* tetragonal KNi$_2$Se$_2$ in I4/mmm, neutral $\mathrm{V_{K}}$, 25-atom cell, from the pure elements: PBEsol defect formation energy 1.73 eV
* orthorhombic Sn$_2$S$_3$Se in Ima2, neutral $\mathrm{V_{S}}$ (site 2 of 2), 24-atom cell, from the pure elements: PBEsol (remark: doubtful: it includes the strain energy of another functional's geometry) defect formation energy 1.47 eV
* (1 0 0)-oriented tetragonal lithium tetraselenophosphate surface in I$\bar{4}$2m, 8.9 Å film: PBE ionization energy 5.40 eV
* (1 1 0)-oriented cubic LiAg$_2$Cd surface in Fm$\bar{3}$m, 9.4 Å film: PBE+D3 (remark: doubtful) average DOS within approximately ±0.2 eV of the Fermi level 0.407 states/eV per atom
* tetragonal BaCaTi$_2$O$_6$ in P4/mmm: SevenNet-0+D3(BJ) (machine-learned potential) volume per atom 12.2 Å3/atom
* monoclinic GeSiO$_4$ in P2$_1$, $\mathrm{Ga_{Si}}$, 1 in 4: PBEsol total spin moment per cell 1 Bohr magnetons, maximum atom-resolved spin moment 0.125 Bohr magnetons
* PtNi2 in Immm: PBE total magnetic moment per atom 0.57 μ_B/atom
* cubic TlAg in Pm$\bar{3}$m: MACE-MPA-0 (machine-learned potential) volume per atom 23.8 Å3/atom
* hexagonal La$_3$CuGeSe$_7$ in P6$_3$, $\mathrm{P_{Se}}$ (site 1 of 3), 1 in 14: SCAN (remark: doubtful: it includes the strain energy of another functional's geometry) substitution energy E$_{sub}$ 2.27 eV
* monoclinic TaSnS$_4$ in P2/m: r2SCAN+D3(BJ)-ATM volume per atom 22.2 Å3/atom
* (1 0 1)-oriented tetragonal copper(II) oxide surface in P4$_2$/mmc, 10.1 Å film: PBEsol work function Φ 5.47 eV [lab value: CuO (C2/c): work function = 5.34 eV (photoemission)]
* monoclinic PdNiSi$_2$ in P2$_1$: PBEsol (remark: doubtful: it includes the strain energy of another functional's geometry) formation energy -0.41 eV per atom
* Fe5Co2Pd3 in P4/mmm: r2SCAN+rVV10 total magnetic moment per atom 2.01 μ_B/atom
* Nb in Im-3m, (110) surface, 11.5 Å film: SCAN average DOS within approximately ±0.2 eV of the Fermi level 1.278 states/eV per atom
* monoclinic Bi$_3$SbTe$_6$ in Cm, two-dimensional structure, 1 layer: PBEsol+D3 ionization energy 5.08 eV
* (11$\bar{2}$0)-oriented rhombohedral Ta$_2$BP surface in R$\bar{3}$m, 10.0 Å film: PBEsol work function Φ 4.50 eV
* LiGaS2 in R3m, (11-20) surface, 3.6 Å film: PBE electron affinity (EA) 3.32 eV
* orthorhombic tungsten telluride, two-dimensional structure, 1 layer: LDA average DOS within approximately ±0.2 eV of the Fermi level 0.178 states/eV per atom
* orthorhombic Ta$_2$AsP in Imm2, $\mathrm{Zr_{Ta}}$ (next to 2 As and 4 P), 1 in 18: r2SCAN average DOS within approximately ±0.4 eV of the Fermi level 0.194 states/eV per atom
* trigonal Si$_2$CGe in P3m1, $\mathrm{P_{Ge}}$, 1 in 9: LDA (remark: doubtful: it includes the strain energy of another functional's geometry) substitution energy E$_{sub}$ -0.73 eV
* sulvanite Cu3NbS4 in P-43m, neutral S vacancy, 32-atom cell, from the pure elements: MACE-MPA-0 (machine-learned potential) defect formation energy 3.05 eV
* triclinic YInSiGeO$_7$ in P1: PBE0@PBE calculated band gap 5.60 eV
* (1 1 0)-oriented tetragonal Na$_2$ClF surface in P4/mmm, 10.6 Å film: PBEsol ionization energy 6.62 eV
* HfPtSi in Pnma, (110) surface, 8.3 Å film: PBEsol γ$_{surf}$ 2.43 J/m2
* monoclinic Ga$_2$AlAs$_3$ in Pm, neutral $\mathrm{Ga_{Al}}$ (site 2 of 2), 24-atom cell, from the pure elements: RPBE (remark: doubtful: it includes the strain energy of another functional's geometry) defect formation energy 0.29 eV
* (1 0 0)-oriented tetragonal TiVO$_4$ surface in I$\bar{4}$m2, 5.7 Å film: PBE total magnetic moment per atom 0.14 μ_B/atom
* PtTe2 in P-3m1, Sb substituting for Te, 5.56% Sb: optB88-vdW average DOS within approximately ±0.4 eV of the Fermi level 0.360 states/eV per atom
* tetragonal Hf$_2$GeSiO$_8$ in I$\bar{4}$, neutral $\mathrm{V_{Hf}}$ (site 2 of 2), 24-atom cell: PBEsol total spin moment per cell 4 Bohr magnetons, maximum atom-resolved spin moment 0.576 Bohr magnetons
* rhombohedral LiFe$_6$Si$_3$Ge in R3m: PBEsol formation energy -0.37 eV per atom
* trigonal In$_3$NAsSb in P3m1, neutral $\mathrm{N_{i}}$, 24-atom cell: r2SCAN average DOS within approximately ±0.4 eV of the Fermi level 0.227 states/eV per atom
* monoclinic W$_2$Mo in C2/m: PBE volume per atom 16.0 Å3/atom
* monoclinic HfZrS$_4$ in P2/m, $\mathrm{Bi_{Hf}}$, 1 in 4: r2SCAN+D3(BJ) substitution energy E$_{sub}$ 5.58 eV